KAu3In4 [P4/mmm] by DFT (r2SCAN) -> compression modulus 54 GPa